Simulation summary

Na$_{4}$GaICl$_{4}$ [C2/m] was studied in PET-MAD-S 1.6 (machine-learned potential), where its V/N equals 25.4 Å³ per atom.

AlBN$_{2}$ [Pmn2$_{1}$] (at 4 GPa) was studied in LAK, where its computed bandgap equals 5.41 eV.